Ba2 Mg1 Se4 (C222, #21) / r2SCAN+rVV10 / volume: 30 Å³ per atom
F4 O4 Os1 Sc1 Tl4 (Cmmm, #65) / r2SCAN+rVV10 / largest atomic moment: 1.25 μB / magnetisation: 0.00 T / lead of parallel spins over the best other order: -45 meV per magnetic atom
N6 Nb4 V1 (P-6c2, #188), double counting: following, bands: r2scan, kelvin: 600 / r2SCAN+DMFT at 600 K, paramagnetic / paramagnet's gap by DMFT: 0.0 eV / paramagnet's largest lasting local moment along one axis by DMFT: 1.18 μB / largest instantaneous local moment along one axis by DMFT: 1.99 μB
O4 Ru1 Ti1 (Cc, #9) / r2SCAN+U / largest altermagnetic splitting: 0.30 eV / mean altermagnetic splitting: 0.052 eV / lead of the best altermagnetic order over the best other: 10.9 meV per magnetic atom